First-principles data

At the r2SCAN+rVV10 level, CrAsS4 in No. 12 (started as C2/m (form 1)) shows a smallest separation between any chromium atom and another atom of 2.392 angstrom.